Simulation summary

When vanadium platinum silicide (VPt2Si3) (Pmc21) (+1.2% (001) biaxial strain) is calculated with PBEsol, the V/N is 14.3 Å^3/atom.
When ruthenium cobalt nickel silicide (RuCoNi2Si8) (P2/m) is calculated with LDA, the V/N is 13.0 Å^3/atom.